Computed values

r2SCAN+rVV10 gives a surface Si atom (bonded to 3 Si, and to Br of the adsorbate; 0.1 Å below the adsorbate-free surface's top heavy atom) beside reacted Br2 (split into 2 × Br (on Si)) on Si(111) slab with every first-layer Si singly terminated by H (at a coverage of 0.87/nm²) (remark: other products may be lower) a minimum Si–Si bond length of 2.33 Å, a maximum Si–Si bond length of 2.34 Å and a silicon–bromine bond distance to the adsorbate of 2.25 Å.